DFT results

Tl₂ReCl₆ (Fm-3m, No. 225), Br_Cl, 1 of 24 replaced by DFT (PBEsol) (remark: not the ground state) => total magnetic moment per cell 12 μ_B, max. atomic spin moment m_s 1.874 μ_B
SrRhCoO₆ (P312, No. 149), neutral Srᵢ, periodic cell with 27 atoms by hybrid DFT (HSE06) => total magnetic moment per cell 4 μ_B, max. atomic spin moment m_s 0.443 μ_B
hexagonal La2O3 (P-3m1), Si substituting for O (6-fold site), 5.56% Si by RS-DDH => total magnetic moment per cell 2 μ_B, max. atomic spin moment m_s 0.494 μ_B
ZnIn₂SnO₆ (R3, No. 146), Bi_Sn, 1 of 7 replaced by rMS-RPBEl (remark: doubtful: the moment doesn't fit the electron count, so bands are partly filled on this k-mesh) => total magnetic moment per cell 0.749 μ_B, max. atomic spin moment m_s 0.125 μ_B
TaVO₅ (Pnma, No. 62), As_O (site 1 of 4), 1 of 20 replaced by LDA+U (remark: doubtful) => total magnetic moment per cell 0.500 μ_B, max. atomic spin moment m_s 0.294 μ_B
Ag₂HgSnS₂Se₂ (Fmm2, No. 42), As_S, with 25% arsenic by rev-vdW-DF2 (remark: doubtful) => total magnetic moment per cell 0.000 μ_B, max. atomic spin moment m_s 0.000 μ_B
Ca₂ScMoO₆ (C2/m, No. 12), N_O (4-fold site), with 16.7% nitrogen by optB88-vdW+U => total magnetic moment per cell 0.000 μ_B, max. atomic spin moment m_s 0.000 μ_B
1T-hafnium disulphide (P-3m1, No. 164), Zn_Hf, 1 of 9 replaced by r2SCAN+D3(BJ)-ATM (remark: doubtful: the moment doesn't fit the electron count, so bands are partly filled on this k-mesh) => total magnetic moment per cell 0.917 μ_B, max. atomic spin moment m_s 0.115 μ_B